## Ir(hfac)* to Ir* + hfac* on iridium(100), hfac: hexafluoroacetylacetonate
rev-vdW-DF2 results
remark: this method puts whole depositions too far uphill
reaction energy (each species adsorbed separately): -0.15 eV

## single Nb atom adsorbed at the B step edge (triangular microfacet) of Ti(0001)
r2SCAN+rVV10 results
remark: this method missed its lab check on barriers; the adatom is metastable, as it's lower once it enters or rearranges the surface
hopping barrier along the step's foot: 0.372 eV
barrier for descending the step by a hop, from its upper edge: 1.468 eV
barrier for descending the step by exchange, from its upper edge: 0.307 eV

## H loss from SiH3CH3* to give SiH2CH3* and H* on the Si-terminated (110) facet of Mo3Si already carrying 11.1 C adatoms per nm², lateral cell area: 1.35 nm²
r2SCAN+rVV10//rev-vdW-DF2 results
remark: the same calculation in rev-vdW-DF2 missed its lab check on clean surfaces' barriers; the layer has a lower arrangement that the search missed; the surface itself rearranges; counts from the reactant's rearranged layer; may include a further rebuilding of the surface; any barrier to entering the layer is left out
energy of the transition state relative to the gas-phase reactant: -0.02 eV

## a shorted capacitor of polar (Pca21) Hf0.5Zr0.5O2 (001) between Mo(110) electrodes, 8 cation planes thick, ordered alloy, bcc Mo strained to fit the film, abrupt single-domain model, polarization counted from cubic fluorite, with Ru in place of the metal of the electrode's first plane at its top interface, polarized toward the top interface, at the interface that the polarization points toward
r2SCAN+rVV10 results
remark: not checked against measurements; an electrode reconstructed
areal density of contacts from the film's O to the electrode's Ru: 7.6 per nm²
shortest length of contacts from the film's O to the electrode's Ru: 2.13 Å
mean length of contacts from the film's O to the electrode's Ru: 2.18 Å
areal density of contacts from the film's Zr to the electrode's Ru: 15.1 per nm²
shortest length of contacts from the film's Zr to the electrode's Ru: 2.67 Å
mean length of contacts from the film's Zr to the electrode's Ru: 3.19 Å

## single Al adatom on clean RuO2(110)
transition-state theory on r2SCAN+rVV10 with rev-vdW-DF2's prefactor results
remark: this method missed its lab check on barriers; the slab's magnetism may be an artefact
rate per path of hopping in the easiest direction (25 °C): 0.088 s⁻¹
rate per path of hopping in the easiest direction (100 °C): 88 s⁻¹
rate per path of hopping in the easiest direction (250 °C): 240000 s⁻¹
rate per path of hopping in the easiest direction (400 °C): 1.9e+07 s⁻¹

## protonolysis reaction MoCl2F3(g) + HF(g) → MoClF4(g) + HCl(g)
CCSD(T)//ωB97X-D3(BJ) results
remark: the same calculation in ωB97M-V missed its lab check on transition metals' reaction enthalpies
reaction enthalpy at 298 K: -1.7 kJ/mol

## Si(100)-(2×1), with one H on each dimer atom, reaction Si-H* + Ge(NMe2)4 → Si-Ge(NMe2)3* + HNMe2 (ligand exchange on a hydrogen-ended surface), 1.18 nm² cell
RPBE//r2SCAN+rVV10 results
remark: not checked against measurements
adsorption energy before reaction (negative if bound): 0.56 eV
reaction energy (from the separated reactants to the separated products): 0.11 eV
reaction energy (from the separated reactants to the adsorbed products, before desorption): 0.31 eV
desorption energy of the gaseous product: -0.19 eV

## bare Rh(111) surface, C atom (bonded to O and 3 C) of intact adsorbed tBuOH, adsorbate coverage of 1.01 per nm²
RPBE ΔSCF on r2SCAN+rVV10 geometries results
remark: not checked against measurements
core-level C 1s binding-energy shift (relative to C bonded to O and 3 C in gaseous tBuOH, after adding the adsorbate-free surface's work function): -0.52 eV